First-principles data

A sheet of ScI₃ (scandium iodide) (space group R3̄) (3 layers) was studied in vdW-DF2, where its conduction band minimum below the vacuum level equals 4.43 eV.
A sheet of ZrSHCl (space group R3m) (1 layer) was studied in mBEEF (remark: doubtful), where its IP equals 7.28 eV.
Within GGA-PBEsol, KNa₃H₄S₄ (space group P1) is found to have a strong optical absorption onset E_onset at 10 μm⁻¹ of 5.051 eV, a reflectivity at 589 nm of 7.749 %, a real refractive index (589 nm) of 1.772, an absorption index k at 589 nm of 0.000, a real refractive index (193 nm) of 2.018 and an absorption index k at 193 nm of 0.901.
The Mg_Ag defect in AgZn₇Ga₄ (space group P3̄m1) (1 in 4) was studied in BEEF-vdW (remark: doubtful: it includes the strain energy of another functional's geometry), where its substitution energy equals -0.28 eV.
Within r2SCAN+rVV10, CuNiO₂ (space group I4₁22) is found to have an atomic volume of 10.1 Å³/atom.
TaPt (space group Pmma) was studied in MVS, where its density of electronic states g(E) within roughly 0.2 eV on either side of the Fermi level equals 0.759 states/eV per atom and its avg. Fermi velocity vF equals 4.231 10⁵ m/s.
Within HSE, a (010) film of V3WRu2 (about 13 Å thick ({110} on the underlying cubic axes)) is found to have a work function of 4.93 eV.
Within AM05, a (110)-oriented Sr₂OsH₆ surface (space group Fm3̄m) (8.0 Å film) is found to have a conduction band minimum below the vacuum level of 1.36 eV.
Within r²SCAN, Zn₃Hg₂Se₂Te₃ (space group Imm2) is found to have a mean separation ⟨d⟩ between mercury and its 4 closest neighbors of 2.782 Å.
Within r²SCAN, the Ge_Ga defect in NaGaTe₂ (space group I4̄2d) (1 in 8) is found to have a substitution energy of 1.59 eV.
Ti₂B (space group C2/m) was studied in GGA-PBEsol, where its heat of formation equals -0.57 eV atom⁻¹.
Within GGA-PBEsol, the Co_Fe defect (site 1 of 2) in YbFe₂ (space group P6₃/mmc) (12.5% Co) is found to have a unit cell dimension a of 4.954 Å, a lattice constant c of 8.161 Å, an average bond length at the dopant site (6 nearest neighbors) of 2.498 Å and a volumetric strain based on volume per atom of 0.837 %.